| Formula | Space group | System | Theory | Remark | Result |
|---|---|---|---|---|---|
| dangling bond on Si bonded to two O and one Ge, near the interface between SiO2 and the underlying Ge(001) | - | 1.1 Å into the amorphous SiO2 from interface 2 | TASK | one site in one model; a nearby site is lower; a lower state of another sort isn't counted; the same calculation in HSE06 missed its lab check | effective correlation energy U for defect charge q = 0 0.19 eV |
| (111)-oriented TiN with one NH on every N site of the next growth layer | - | C atom (in C4H10AlO; bonded to 3 H and Al) of the adsorbed product of the step N-H* + AlMe2(OiPr) → N-AlMe(OiPr)* + CH4, coverage 1.08 per nm² | RPBE ΔSCF on r2SCAN+rVV10 geometries | not checked against measurements; an idealized termination; the product may have lower forms; the hole is probably overscreened in this small cell | C 1s CLS (reference: C bonded to 3 H and Al in gas-phase Al(CH3)2(OiPr), work function φ of the adsorbate-free surface added) -2.99 eV |
| zinc-blende gallium arsenide | No. 216 | substitutional N on the As site complexed with substitutional Te on the As site (NAs–TeAs), charge +1, Cs symmetry, local vibrational mode: the 2nd highest of 3 | RPBE at r2SCAN's lattice | - | harmonic vibrational frequency (64-site supercell, single k-point) 447 cm^-1 |
| F-precovered Ru(0001) (11.8 F per nm²) with adsorbed HF | - | 1.02 nm² cell | rev-vdW-DF2 | an adsorbed state may be short-lived | shortest F-Ru distance (adsorbate F, surface Ru) 2.11 angstrom; intra-adsorbate F–H bond length 1.07 angstrom |
| β-Si3N4(0001) with 6.0 NH2 and 6.0 NH per nm² | - | reaction N-H* + Y(MeCp)3 → N-Y(MeCp)2* + MeCpH (first ligand exchange), 1.50 nm² cell | HSE06-D3(BJ)//r2SCAN+rVV10 | - | E_LUMO − E_vac of the slab after reaction, with any gaseous byproduct removed -1.38 eV |
| baddeleyite-type hafnia | - | substitutional Os on the Hf site (OsHf), charge 0, spin 1, about C1 symmetry, nucleus: O with 1 Os at 1.94 Å and 2 Hf at 2.06 to 2.17 Å, 1.94 Å from the atom with the most spin | HSE06 hybrid DFT | - | p-orbital spin population in the atom's PAW sphere 0.066 electrons |
| a-In–Ga–Zn–O with cation ratio In:Ga:Zn = 3:2:1 | - | In atom (neighbours O at 2.11, 2.16, 2.17, 2.23, 2.39 and 2.41 Å; nearest metal Ga at 3.06 Å; 3.08 Å from the defect) at interstitial H (charge +1; as a hydroxyl; nearest metals Ga at 2.5 Å, In at 2.6 Å, In at 2.8 Å, In at 3.1 Å and In at 3.3 Å) | LAK ΔSCF on r2SCAN geometries | not checked against measurements; a learned potential made the glass; without the cell's charged background, about 0.2 eV higher per unit of positive charge | In 3d core-level shift (CLS) from the mean In binding energy in the pristine film 0.67 eV |
| gaseous Si(OMe)3(dmp)⁺ | - | doublet, cation of: (3-dimethylaminopropyl)trimethoxysilane | ωB97X-D3(BJ) | - | shortest Si–O bond length (central atom to ligand) 1.621 angstrom; largest Si–O separation between centre and ligand 1.639 angstrom; silicon–carbon distance (centre to ligand) 1.862 angstrom; internuclear separation R(Si–N) 3.458 angstrom; angle subtended at Si by C and N 72 deg; smallest carbon–silicon–oxygen angle 106 deg |
| hydroxylated monoclinic ZrO2 (-111) with a bridging OH density of 4.5 nm⁻² | - | reaction O-Zr(OtBu)3* + H2O → O-Zr(OH)(OtBu)2* + tBuOH (co-reactant's ligand exchange; following O-H* + Zr(OtBu)4 → O-Zr(OtBu)3* + tBuOH; the grafted Zr is bonded to two O of the surface), 1.33 nm² cell | RPBE//r2SCAN+rVV10 | r2SCAN+rVV10 missed its lab check on barriers; a higher saddle may lie on the way; the barrier may be largely the molecule's release from another site | intrinsic activation energy (adsorbed state to transition state) 0.78 eV; barrier height measured from the separated reactants 0.29 eV; transition-state energy relative to the adsorbed products 0.36 eV; maximum rise in energy from any state to a later one on the full reaction and desorption profile 0.78 eV |
| antipolar orthorhombic (Pbca) ZrO2 with Gd on 12.5% of the cation sites and compensating vacancies on 3.12% of the O sites | - | clamped to the polar phase's (001) plane at 0% biaxial strain, in its own lowest orientation, one quasi-random Zr28Gd4O62 cell | r2SCAN+rVV10 | - | average AIM (Bader) charge of Gd 2.21 e; average AIM (Bader) charge of Zr 2.68 e; average AIM (Bader) charge of O -1.35 e |
| the reaction Al(N(CH3)2)(EtCp)* → Al(N(CH3)2)* + (EtCp)* on Al/Ru-terminated RuAl(110) | - | - | harmonic transition-state theory on optB88-vdW//rev-vdW-DF2 | the same calculation in rev-vdW-DF2 missed its lab check on barriers; an adsorbate's ring lies on the surface, and has nearly left its metal; the barrier may be far too high, as the top wasn't joined to the reactant; no saddle, as the path falls straight to the products | lg(k_fwd/s⁻¹) at 200 °C 11.5; lg(k_fwd/s⁻¹) at 300 °C 12.0; lg(k_fwd/s⁻¹) at 400 °C 12.4 |
| thermal ALD of MoSi2 on Mo/Si-terminated tetragonal MoSi2(110) from Mo(CO)6, then Si2H6 | - | doses: 10 Pa for 2 s then 100 Pa for 10 s, with 5 s purges | a mean-field microkinetic model on rev-vdW-DF2 (worse than guessing on published processes) | this model missed its lab check; growth from the precursor alone may be false; the model has no sink for the precursor's carbon, so any that stays limits growth; no growth of MoSi2, with solid SiC favoured; that may be false, as this functional puts deposition too far uphill | net Mo GPC at 100 °C 0.00 atoms/nm²; net Si GPC at 100 °C 0.00 atoms/nm² |
| indium zinc oxide (amorphous, 1 In per 1 Zn) | - | Zn atom (bonded to 4 O; 3.71 Å from the defect) at an O vacancy holding one H (charge +1; as H on metal; the missing O was bonded to 1 In and 2 Zn; nearest metals Zn at 1.8 Å, Zn at 1.9 Å, In at 2.4 Å, In at 3.4 Å and Zn at 3.5 Å) | LAK on r2SCAN geometries | such values missed their lab check; a learned potential made the glass | ⁶⁷Zn quadrupolar coupling constant C_Q 16.2 MHz |
| the second transition state in the aqueous oxidation of the Ge-Si bond of Ge(OH)-Si at a corner of a ten-atom cage cut from silicon and capped with H, as on a (111) face, with Si elsewhere (a cluster model of SiGe) by peracetic acid | - | 3 further explicit waters, etchant at 1 mol/L, multistep oxidation; at this point: Ge-O forms, Ge-Si breaks and O-O breaks | B3LYP-D4/C-PCM | - | r(Ge–Si_leaving) 2.498 angstrom; abs(ν_imag) 436 cm^-1; Ge···O distance for the bond being formed 2.628 angstrom; angle between the incoming and leaving groups at the reaction center 41 deg |
| indium gallium oxide (amorphous, 1 In per 5 Ga) | - | O atom (bonded to 1 In and 2 Ga; 3.04 Å from the defect) at an O vacancy (charge 0; the missing O was bonded to 1 In and 2 Ga; nearest metals Ga at 1.4 Å, In at 1.7 Å, Ga at 2.6 Å, Ga at 3.5 Å and Ga at 3.5 Å) | LAK on r2SCAN geometries | such values missed their lab check; a learned potential made the glass; includes a lasting rearrangement of the glass | ¹⁷O quadrupole coupling C_Q (eQV_zz/h) 4.31 MHz |
| initially bare ZrN(100), after adsorbing 9.5 Cl per nm² | - | removal of one surface atom as ZrCl4(g), 0.84 nm² cell | r2SCAN+rVV10 | not checked against measurements; an upper bound | minimum removal energy over the sites sampled, any ligands coming from the surface 4.00 eV |
| strontium- and hafnium-codoped wurtzite AlN, with 8.33% and 8.33% of cation sites occupied, respectively | - | stress-free, one quasi-random Al40Sr4Hf4N48 cell, uniform polarization reversal through the layered hexagonal structure | r2SCAN+rVV10 | - | average displacement of the anions with respect to the cations 1.172 angstrom; effective charge of an anion over its travel -2.99 e |
| thermally activated (plasma-free) ALD of TaSi2 on TaSi2(10-12) with Si termination, half-cycles in the order TaF5, SiH2Cl2 | - | doses: 10 Pa for 2 s then 100 Pa for 10 s, with 5 s purges | a mean-field microkinetic model on r2SCAN+rVV10//rev-vdW-DF2 (worse than guessing on published processes) | this model missed its lab check; some by-products' volatility is assumed; saturation is unsure, as dense layers rebuild the surface; self-limited growth | net Si GPC at 200 °C 1.2 atoms/nm²; net Ta GPC at 200 °C 0.63 atoms/nm² |
| W diffusion along the coincidence interface of Ru(0001) with bcc Ta(110) | - | matched at 6:5 surface cells, rotated by 19.5°, Ta strained by 0.2% and -1.8% | RPBE | the same calculation in r2SCAN missed its lab check; an idealized interface; metastable, as the host can rebuild around the defect | vacancy-mediated migration barrier of substitutional W on Ru sites along [2-1-10], as an W–vacancy pair 2.07 eV; vacancy-mediated migration barrier of substitutional W on Ru sites along [01-10], as an W–vacancy pair 2.25 eV |
| wurtzite AlN(0001) capacitor with short-circuited Al(111) electrodes | - | 12 cation planes thick, fcc Al strained to fit the film, abrupt single-domain model, at the interface that the polarization points toward | r2SCAN+rVV10 | not checked against measurements; an electrode reconstructed | distance between the film's outermost cation plane and the first electrode plane 2.60 angstrom; rumpling of the electrode's first atomic plane 0.17 angstrom; net Bader charge on the half of the electrode adjacent to the interface -3.32 e/nm²; Bader atomic charge averaged over the film's outermost N atoms -2.41 e; height of the film's outermost N atom relative to its last cation plane -0.59 angstrom |
| pentatitanium trisilicide | No. 193 | He interstitial migration, in the fastest direction, along [001] | RPBE + harmonic transition-state theory on rescaled r2SCAN geometries and vibrations | not checked against measurements | log₁₀ D (D in m²/s) at 100 °C -8.9; log₁₀ D (D in m²/s) at 400 °C -7.0; log₁₀ D (D in m²/s) at 800 °C -6.1; effective activation energy of diffusivity, −kB d(ln D)/d(1/T), at 400 °C 0.32 eV; base-10 logarithm of the Arrhenius prefactor for diffusion in m²/s at 400 °C -4.6 |
| GaN(0001), with three F for every four top Ga atoms | - | ligand transfer F* + AlCl(CH3)2 → CH3* + AlFCl(CH3), which hands CH3 to a top Ga atom (originally bonded to 3 N and 3 F), 1.40 nm² cell | rev-vdW-DF2//r2SCAN+rVV10 | r2SCAN+rVV10 missed its lab check on barriers; a barrierless path may exist; a bond has opened before the start, over an unknown barrier; the polar slab has an unscreened field | ETS − E_separated reactants -2.49 eV; ETS − E_products(ads) 1.44 eV |
| cyclo[CH(SiH3)CHCHCHCH](a) → cyclo[CH(SiH2)CHCHCHCH](a) + H(a) step on a Mo5Si3(110) slab with Si termination | - | - | optB88-vdW//rev-vdW-DF2 | the same calculation in rev-vdW-DF2 missed its lab check; it probably has a faster way to split; no saddle was found on the path | barrier along the proposed path, relative to the adsorbed reactant 0.14 eV; apparent activation energy along the proposed path, relative to the reactant in the gas phase -1.49 eV |
| SiF* dissociation to F* and Si* on the Ir(100) surface | - | - | harmonic transition-state theory on rev-vdW-DF2 | this method missed its lab check on barriers | lg(k_fwd/s⁻¹) at 200 °C -11.4; lg(k_fwd/s⁻¹) at 300 °C -7.1; lg(k_fwd/s⁻¹) at 400 °C -4.1; log10 of the site-normalized backward rate constant in s⁻¹ at unit coverages, 300 °C 7.6 |